Computed values

Formula & Symmetry & Method & Result \\
\hline
tetragonal Sr2Ga3Al4Ge & P-4m2 & r2SCAN meta-GGA & real part of the dielectric function at 633 nm 8.1; imaginary relative permittivity (2nk) at 633 nm 27 \\
triclinic VO2F (vanadium dioxyfluoride) & P1 & r2SCAN meta-GGA & me* 1.80 m_e \\